{"formula": "Sr2Lu2Cu2Se3S3", "sg": "Cm", "xc": "HSE", "calculated direct band gap [eV]": 2.269}